An O atom (bonded to 1 In and 3 Zn; 3.90 Å from the defect) at an O vacancy holding one H (charge -1; as H on metal; the missing O was bonded to 2 In and 2 Zn; nearest metals Zn at 1.8 Å, In at 2.1 Å, Zn at 2.1 Å, In at 2.4 Å and Ga at 3.3 Å) in amorphous InGaZnO4 (cooled at 270 K/ps) was studied in r2SCAN (remark: such values missed their lab check; a learned potential made the glass; it may ionize in a larger cell; metals trap two of the electrons, and in HSE06 such forms are almost never as stable as charge +1), where its quadrupole coupling C_Q of ¹⁷O equals 1.26 MHz and its field-gradient asymmetry η equals 0.13.